{"compound": "ZnPu2F8", "space_group": "C2/m", "method": "DFT-r2SCAN", "m*_DOS (electrons) [m₀]": 27, "effective density of states in the conduction band at 300 K [cm⁻³]": 3.5e+21, "energy of the next same-spin conduction band above the lowest conduction band [eV]": 0.03, "m*_DOS,h [m₀]": 31, "Nv at 300 K [cm⁻³]": 4.2e+21, "E(VB) − E(VB−1) in the spin channel of the valence-band maximum [eV]": 0.26}
{"compound": "SrCaPdPt", "space_group": "Amm2", "method": "DFT-r2SCAN", "EFG Vzz (Sr) [×10²¹ V/m²]": 1.19, "electric field gradient asymmetry η at the strontium nucleus": 0.99, "size of the Sr NMR quadrupolar coupling CQ [MHz]": 8.74, "highest Sr NQR frequency [MHz]": 1.33, "EFG Vzz (Ca) [×10²¹ V/m²]": -1.50, "electric field gradient asymmetry η at the calcium nucleus": 0.30}
{"compound": "V3W2Mo3", "space_group": "Immm", "method": "DFT-r2SCAN", "lightness (L*)": 81, "CIE 1976 a* coordinate": 0.00, "b* (CIELAB color)": 2, "chroma (C*ab)": 2}
{"compound": "Sc2Ag3Ga2", "space_group": "Cmmm", "method": "DFT-r2SCAN", "real part of the dielectric function at 633 nm": 0.47, "imaginary part of the relative permittivity at 633 nm": 22}
{"compound": "ordered Sr0.2Ca0.8Mg", "space_group": "P4/mmm", "method": "DFT-r2SCAN", "g(EF) [per eV per atom]": 0.79}
{"compound": "Li2MnCl6", "space_group": "P21/c", "method": "r2SCAN+U", "average spin moment ms per Mn site including the moments it induces [Bohr magnetons]": 3}
{"compound": "EuHgSn", "space_group": "P63mc", "method": "DFT-r2SCAN", "size of the spin moment per europium atom with spin-orbit interaction included [Bohr magnetons]": 6.83, "net spin magnetisation including spin-orbit coupling [μB per formula unit]": 6.98}
{"compound": "MgCoSi2", "space_group": "Cmcm", "method": "DFT-r2SCAN", "reflectivity at 450 nm [%]": 50, "reflectivity at 550 nm [%]": 52, "reflectivity at 633 nm [%]": 47, "reflectivity at 650 nm [%]": 47}
{"compound": "SrCuZn2", "space_group": "R-3m", "method": "DFT-r2SCAN", "g(EF) [per eV per atom]": 0.49}
{"compound": "VFe4Ir", "space_group": "C2/m", "method": "DFT-r2SCAN", "formation energy [eV per atom]": -0.18}
{"compound": "Rh2ZnAl", "space_group": "P4/mmm", "method": "DFT-r2SCAN", "remark": "metallic, and in good metals electrons carry most of the heat", "Wiedemann–Franz estimate of κe at T = 300 K [W m⁻¹ K⁻¹]": 220, "ratio of bulk to shear moduli (K/G)": 1.96, "longitudinal speed of sound [km/s]": 6.09, "vt [km/s]": 3.36, "Debye-averaged speed of sound [km/s]": 3.74, "θ_Debye [K]": 471, "κL,min [W m⁻¹ K⁻¹]": 1.3}
{"compound": "Pd2HfGa", "space_group": "Pmmn", "method": "DFT-r2SCAN", "imaginary part of the interband dielectric function at 0.5 eV": 33, "imaginary part of the interband dielectric function at 0.75 eV": 23, "imaginary part of the interband dielectric function at 1 eV": 27, "imaginary part of the interband dielectric function at 1.25 eV": 23, "imaginary part of the interband dielectric function at 1.5 eV": 23, "imaginary part of the interband dielectric function at 2 eV": 22}
{"compound": "BaTlInAs2", "space_group": "C2/m", "method": "r2SCAN+rVV10", "average Bader volume of Ba [Å³]": 28.4, "average Bader volume of Tl [Å³]": 33.9, "average Bader volume of In [Å³]": 22.5, "average Bader volume of As [Å³]": 33.2}
{"compound": "KNpVCl6", "space_group": "P-31c", "method": "r2SCAN+U+rVV10 shifted to the HSE06 gap", "RI (long-wavelength limit)": 1.69, "ε∞": 2.85, "optical constant n at 589 nm": 1.71, "static electronic birefringence": 0.053, "birefringence (λ = 589 nm)": 0.061, "V-number": 40}
{"compound": "Cs2BaNpO5", "space_group": "Immm", "method": "DFT-HSE06", "calculated direct gap Eg^dir [eV]": 3.95}
{"compound": "LaNi4Sb12", "space_group": "Im-3", "method": "DFT-r2SCAN", "C11 [GPa]": 130, "C12 [GPa]": 53.5, "C44 [GPa]": 21.7}
{"compound": "V2O3(SeO3)2", "space_group": "P21/c", "method": "DFT-r2SCAN", "C44 [GPa]": 31.9, "C55 [GPa]": 18.6, "C66 [GPa]": 40.0, "C15 [GPa]": -1.3, "C25 [GPa]": 2.8, "C35 [GPa]": 2.2}
{"compound": "Sc2FeAl4Ge2", "space_group": "I4/mmm", "method": "DFT-r2SCAN", "C11 [GPa]": 181, "C12 [GPa]": 55.5, "C13 [GPa]": 53.6, "C33 [GPa]": 206, "C44 [GPa]": 56.0, "C66 [GPa]": 64.0}
{"compound": "Cu3AgZn2", "space_group": "C2/m", "method": "DFT-r2SCAN", "nearest-neighbour Cu–Zn distance [Å]": 2.52, "distance between nearest copper atoms [Å]": 2.53, "nearest-neighbour Ag–Zn distance [Å]": 2.66}
{"compound": "Sc2Pt3Ge2", "space_group": "Pbam", "method": "DFT-r2SCAN", "imaginary part of the interband dielectric function at 0.5 eV": 1.2, "imaginary part of the interband dielectric function at 0.75 eV": 9.1, "imaginary part of the interband dielectric function at 1 eV": 20, "imaginary part of the interband dielectric function at 1.25 eV": 21, "imaginary part of the interband dielectric function at 1.5 eV": 22, "imaginary part of the interband dielectric function at 2 eV": 28}
{"compound": "KCeCuTe4", "space_group": "P4/nmm", "method": "r2SCAN+rVV10", "transport spin polarization [%]": -20}
{"compound": "FrNa2Bi", "space_group": "Pmmn", "method": "r2SCAN+rVV10", "calculated direct gap Eg^dir [eV]": 0.19, "calculated band gap with SOC [eV]": 0.00}
{"compound": "FePtSb4", "space_group": "P2/m", "method": "DFT-r2SCAN", "average Bader volume of Fe [Å³]": 13.5, "average Bader volume of Pt [Å³]": 22.5, "average Bader volume of Sb [Å³]": 24.5}
{"compound": "Pd2Ag13", "space_group": "P-1", "method": "DFT-r2SCAN", "palladium 4d density of states at the Fermi energy per eV per palladium atom": 0.26, "silver 4d density of states at the Fermi energy per eV per silver atom": 0.037}